{"compound": "Na2SrHgBr6", "space_group": "No. 146", "method": "r2SCAN+rVV10 shifted to the HSE06 gap", "ordinary index n_o at 589 nm (E ⊥ c)": 1.92, "c-axis refractive index at 589 nm": 1.91}
{"compound": "Cs2LiRhBr6", "space_group": "No. 164", "method": "r2SCAN+rVV10 shifted to the HSE06 gap", "ordinary index n_o at 589 nm (E ⊥ c)": 2.04, "c-axis refractive index at 589 nm": 2.03}
{"compound": "NiFeGaO4", "space_group": "No. 91", "method": "r2SCAN+U shifted to the HSE06 gap", "ordinary index n_o at 589 nm (E ⊥ c)": 2.14, "c-axis refractive index at 589 nm": 2.12}
{"compound": "TlInSnBr6", "space_group": "No. 149", "method": "r2SCAN+rVV10 shifted to the HSE06 gap", "ordinary index n_o at 589 nm (E ⊥ c)": 2.20, "c-axis refractive index at 589 nm": 2.16}